## Ag1 Pd1 Ti4 (space group Cmmm, No. 65)
MACE-MPA-0 (machine-learned potential) results
softest optical mode frequency at q = 0 (negative if unstable): 94.99 cm^-1